Formula, Space group, Case, Theory, Smallest boron–arsenic separation at maximum stress between atoms that were neighbours at zero strain [Å], Maximum B–As bond length at peak stress (bonds as defined in the unstrained crystal) [Å]
BAs, F-43m, "constant hydrostatic P = 4 GPa, tension ∥ [111], other σij relaxed, σ and ε referenced to the state under P alone", r2SCAN, 2.07, 2.38